Calculated properties

Pt-Zn compound Pt3Zn2 in P4/mmm, (110) slab, 6.0-Å-thick slab by HSE (remark: doubtful: it includes the strain energy of another functional's geometry) → γ_surf 1.74 J m⁻²
Zr-Ni-Ga compound ZrNiGa in P-62m, (10-10) slab, 5.9-Å-thick slab by r²SCAN → γ_surf 2.30 J m⁻²
lead oxide Pb2O3 in R-3, (11-20) slab, 5.8-Å-thick slab by DFT-LDA (remark: doubtful: it includes the strain energy of another functional's geometry) → γ_surf 0.78 J m⁻²
rubidium thallium iodide RbTlI2 in R3m, (11-20) slab, 14.7-Å-thick slab by r²SCAN → γ_surf 0.15 J m⁻²
platinum telluride PtTe in P42/mmc, (101) slab, 13.6-Å-thick slab by PET-OMAD-S (machine-learned potential) → γ_surf 0.62 J m⁻²
magnesium lead tin sulfide MgPb2Sn2S5 in R3m, (11-20) slab, 6.0-Å-thick slab by MACE-MPA-0 (machine-learned potential) → γ_surf 0.36 J m⁻²
calcium palladium silver silicide CaPdAgSi2 in I-4m2, (100) slab, 6.3-Å-thick slab by GGA-PBEsol → γ_surf 1.25 J m⁻²
RhAu2Zn3 in P4/mmm, (110) surface, 6.4 Å film by GGA-PBEsol → γ_surf 1.31 J m⁻²
Co2Ag2Cu in R3m, (11-20) surface, 8.0 Å film by vdW-DF-C09 (remark: doubtful: it includes the strain energy of another functional's geometry) → γ_surf 1.71 J m⁻²
Co-V compound CoV in Pm-3m, (110) slab, 12.1-Å-thick slab by GGA-PBEsol → γ_surf 2.42 J m⁻²
TiNb5Mo6 in Immm, (001) surface, 6.8 Å film by HSE (remark: doubtful: it includes the strain energy of another functional's geometry) → γ_surf 2.89 J m⁻²
Sc-Pd-Ag compound Sc2Pd2Ag in P4/mbm, (100) slab, 3.7-Å-thick slab by PET-OMAD-S (machine-learned potential) → γ_surf 1.50 J m⁻²
Sr-Pt-Al compound Sr2Pt2Al3 in C2/m, (001) slab, 12.9-Å-thick slab by r²SCAN+SOC (remark: doubtful: it includes the strain energy of another functional's geometry) → γ_surf 1.05 J m⁻²
Sc2Pt5Zn in Pbam, (100) surface, 8.3 Å film by HSEsol (remark: doubtful: it includes the strain energy of another functional's geometry) → γ_surf 2.30 J m⁻²
La2FeCoCGe2 in Cm, (010) surface, 6.0 Å film by DFT-LDA (remark: doubtful: it includes the strain energy of another functional's geometry) → γ_surf 1.85 J m⁻²
Fe-Co-Ni compound Fe5CoNi4 in P4/m, (110) slab, 7.9-Å-thick slab by r²SCAN → γ_surf 2.65 J m⁻²